Task: estimate the r²SCAN result for Y4Ag (I4/m).
Answer: ħω_p 1.70 eV, v_F,rms 1.86 ×10⁵ m/s, bulk resistivity × electron mean free path 37.1 ×10⁻¹⁶ Ω m², ħω_p,min 1.57 eV, largest principal value of ω_p 1.94 eV and ρλ product along the best axis 30.3 ×10⁻¹⁶ Ω m²

Task: estimate the r²SCAN result for Sc2Pt2Zn3 (C2/m).
Answer: ħω_p 4.31 eV, v_F,rms 4.98 ×10⁵ m/s, bulk resistivity × electron mean free path 14.2 ×10⁻¹⁶ Ω m², ħω_p,min 3.40 eV, largest principal value of ω_p 5.11 eV and ρλ product along the best axis 10.8 ×10⁻¹⁶ Ω m²

Q: What does r²SCAN give for Pd5InBi2 (I4/mmm)?
A: The ħω_p is 4.85 eV, the v_F,rms is 7.22 ×10⁵ m/s, the bulk resistivity × electron mean free path is 15.9 ×10⁻¹⁶ Ω m², the ħω_p,min is 4.75 eV, the largest principal value of ω_p is 5.03 eV and the ρλ product along the best axis is 14.2 ×10⁻¹⁶ Ω m².

Q: What does r²SCAN give for La6Ni3Sn14 (Pmm2)?
A: The ħω_p is 2.76 eV, the v_F,rms is 4.39 ×10⁵ m/s, the bulk resistivity × electron mean free path is 31.8 ×10⁻¹⁶ Ω m², the ħω_p,min is 1.75 eV, the largest principal value of ω_p is 3.41 eV and the ρλ product along the best axis is 21.9 ×10⁻¹⁶ Ω m².

Q: What does r²SCAN give for Ti5MoZn4 (P4/mmm)?
A: The ħω_p is 2.56 eV, the v_F,rms is 2.71 ×10⁵ m/s, the bulk resistivity × electron mean free path is 21.7 ×10⁻¹⁶ Ω m², the ħω_p,min is 1.57 eV, the largest principal value of ω_p is 2.93 eV and the ρλ product along the best axis is 16.8 ×10⁻¹⁶ Ω m².

Q: What does r²SCAN give for Zr4AgIn5 (P4/mmm)?
A: The ħω_p is 4.47 eV, the v_F,rms is 5.55 ×10⁵ m/s, the bulk resistivity × electron mean free path is 14.6 ×10⁻¹⁶ Ω m², the ħω_p,min is 3.32 eV, the largest principal value of ω_p is 4.95 eV and the ρλ product along the best axis is 12.0 ×10⁻¹⁶ Ω m².

Task: estimate the r2SCAN+rVV10 result for CuPS3 (R-3).
Answer: ħω_p 1.41 eV, v_F,rms 1.98 ×10⁵ m/s, bulk resistivity × electron mean free path 53.1 ×10⁻¹⁶ Ω m², ħω_p,min 0.66 eV, largest principal value of ω_p 1.66 eV and ρλ product along the best axis 38.7 ×10⁻¹⁶ Ω m²

Q: What does r²SCAN give for ordered AuIn0.8Ga0.2 (P1)?
A: The ħω_p is 6.58 eV, the v_F,rms is 10.3 ×10⁵ m/s, the bulk resistivity × electron mean free path is 12.3 ×10⁻¹⁶ Ω m², the ħω_p,min is 6.26 eV, the largest principal value of ω_p is 7.01 eV and the ρλ product along the best axis is 11.2 ×10⁻¹⁶ Ω m².

Q: What does r²SCAN give for Ta3MoCo2 (Fmm2)?
A: The ħω_p is 3.20 eV, the v_F,rms is 2.71 ×10⁵ m/s, the bulk resistivity × electron mean free path is 14.0 ×10⁻¹⁶ Ω m², the ħω_p,min is 3.04 eV, the largest principal value of ω_p is 3.36 eV and the ρλ product along the best axis is 12.8 ×10⁻¹⁶ Ω m².

Task: estimate the r²SCAN result for WNi2Rh2 (C2/m).
Answer: ħω_p 4.01 eV, v_F,rms 2.56 ×10⁵ m/s, bulk resistivity × electron mean free path 9.35 ×10⁻¹⁶ Ω m², ħω_p,min 3.82 eV, largest principal value of ω_p 4.22 eV and ρλ product along the best axis 8.70 ×10⁻¹⁶ Ω m²

Q: What does r²SCAN give for BaAuSnGe2 (I4mm)?
A: The ħω_p is 4.84 eV, the v_F,rms is 9.64 ×10⁵ m/s, the bulk resistivity × electron mean free path is 21.5 ×10⁻¹⁶ Ω m², the ħω_p,min is 2.71 eV, the largest principal value of ω_p is 5.61 eV and the ρλ product along the best axis is 16.5 ×10⁻¹⁶ Ω m².

Task: estimate the r2SCAN+U result for CaNiO3 (R-3c).
Answer: ħω_p 1.09 eV, v_F,rms 1.31 ×10⁵ m/s, bulk resistivity × electron mean free path 61.3 ×10⁻¹⁶ Ω m², ħω_p,min 1.01 eV, largest principal value of ω_p 1.23 eV and ρλ product along the best axis 51.7 ×10⁻¹⁶ Ω m²

Task: estimate the r²SCAN result for ordered Ti3Ga1.5Al0.5 (P2_1/m).
Answer: ħω_p 1.39 eV, v_F,rms 1.57 ×10⁵ m/s, bulk resistivity × electron mean free path 43.2 ×10⁻¹⁶ Ω m², ħω_p,min 1.28 eV, largest principal value of ω_p 1.47 eV and ρλ product along the best axis 39.1 ×10⁻¹⁶ Ω m²

Q: What does r²SCAN give for ZrTi2S (Pnma)?
A: The ħω_p is 2.14 eV, the v_F,rms is 2.39 ×10⁵ m/s, the bulk resistivity × electron mean free path is 27.1 ×10⁻¹⁶ Ω m², the ħω_p,min is 2.10 eV, the largest principal value of ω_p is 2.20 eV and the ρλ product along the best axis is 26.0 ×10⁻¹⁶ Ω m².

Q: What does r²SCAN give for Ti2Pd5Pt (Pbam)?
A: The ħω_p is 2.50 eV, the v_F,rms is 3.52 ×10⁵ m/s, the bulk resistivity × electron mean free path is 34.0 ×10⁻¹⁶ Ω m², the ħω_p,min is 2.42 eV, the largest principal value of ω_p is 2.62 eV and the ρλ product along the best axis is 32.3 ×10⁻¹⁶ Ω m².

Q: What does r²SCAN give for CrCo2Zn (P4/mmm)?
A: The ħω_p is 4.27 eV, the v_F,rms is 3.86 ×10⁵ m/s, the bulk resistivity × electron mean free path is 10.9 ×10⁻¹⁶ Ω m², the ħω_p,min is 3.82 eV, the largest principal value of ω_p is 4.47 eV and the ρλ product along the best axis is 9.49 ×10⁻¹⁶ Ω m².

Q: What does r²SCAN give for SrPt2In2 (C2/m)?
A: The ħω_p is 4.42 eV, the v_F,rms is 7.15 ×10⁵ m/s, the bulk resistivity × electron mean free path is 19.1 ×10⁻¹⁶ Ω m², the ħω_p,min is 2.88 eV, the largest principal value of ω_p is 5.20 eV and the ρλ product along the best axis is 14.1 ×10⁻¹⁶ Ω m².

Q: What does r²SCAN give for La2RhCu3Sb4 (P-4m2)?
A: The ħω_p is 3.91 eV, the v_F,rms is 5.10 ×10⁵ m/s, the bulk resistivity × electron mean free path is 19.2 ×10⁻¹⁶ Ω m², the ħω_p,min is 2.60 eV, the largest principal value of ω_p is 4.42 eV and the ρλ product along the best axis is 15.8 ×10⁻¹⁶ Ω m².

Q: What does r²SCAN give for ordered Hg0.2Cd0.8O (C2/m)?
A: The ħω_p is 0.91 eV, the v_F,rms is 2.84 ×10⁵ m/s, the bulk resistivity × electron mean free path is 269 ×10⁻¹⁶ Ω m², the ħω_p,min is 0.90 eV, the largest principal value of ω_p is 0.94 eV and the ρλ product along the best axis is 234 ×10⁻¹⁶ Ω m².

Task: estimate the r²SCAN result for CeNiB4 (I4/mmm).
Answer: ħω_p 2.04 eV, v_F,rms 1.50 ×10⁵ m/s, bulk resistivity × electron mean free path 19.2 ×10⁻¹⁶ Ω m², ħω_p,min 1.98 eV, largest principal value of ω_p 2.17 eV and ρλ product along the best axis 17.6 ×10⁻¹⁶ Ω m²

Q: What does r²SCAN give for HfNi2Si3 (I4/mmm)?
A: The ħω_p is 3.80 eV, the v_F,rms is 5.12 ×10⁵ m/s, the bulk resistivity × electron mean free path is 18.7 ×10⁻¹⁶ Ω m², the ħω_p,min is 2.40 eV, the largest principal value of ω_p is 4.34 eV and the ρλ product along the best axis is 14.3 ×10⁻¹⁶ Ω m².

Q: What does r²SCAN give for La3Pt3Al8 (C2/m)?
A: The ħω_p is 2.76 eV, the v_F,rms is 3.62 ×10⁵ m/s, the bulk resistivity × electron mean free path is 26.1 ×10⁻¹⁶ Ω m², the ħω_p,min is 2.22 eV, the largest principal value of ω_p is 3.25 eV and the ρλ product along the best axis is 17.7 ×10⁻¹⁶ Ω m².

Task: estimate the r²SCAN result for Mg2Ag2Ga (Cmc2_1).
Answer: ħω_p 5.70 eV, v_F,rms 9.62 ×10⁵ m/s, bulk resistivity × electron mean free path 15.8 ×10⁻¹⁶ Ω m², ħω_p,min 4.64 eV, largest principal value of ω_p 6.96 eV and ρλ product along the best axis 11.2 ×10⁻¹⁶ Ω m²

Q: What does r²SCAN give for Y2AuIn8 (P4/mmm)?
A: The ħω_p is 4.69 eV, the v_F,rms is 7.50 ×10⁵ m/s, the bulk resistivity × electron mean free path is 17.9 ×10⁻¹⁶ Ω m², the ħω_p,min is 3.65 eV, the largest principal value of ω_p is 5.13 eV and the ρλ product along the best axis is 15.6 ×10⁻¹⁶ Ω m².